* SnCuNiY [F-43m]: r2SCAN meta-GGA bulk modulus B 110 GPa
* InNiNb [I4mm]: r2SCAN meta-GGA real part of the dielectric function at 633 nm 13, ε2 at 633 nm 22
* lithium nitridotungstate [P4_2/nmc]: r2SCAN meta-GGA hole effective mass in the ab plane 1.2 m0, hole eff. mass (c direction) 8.7 m0
* RbCsGeSe2S [C2/m]: r2SCAN+rVV10 electron effective mass for density of states calculations 1.4 m0, effective density of states at the conduction band edge at room temperature 4.1e+19 cm^-3, energy difference between the first and second conduction bands 0.53 eV, hole eff. mass 2.5 m0, valence band DOS mass 3.6 m0, NV (300 K) 1.7e+20 cm^-3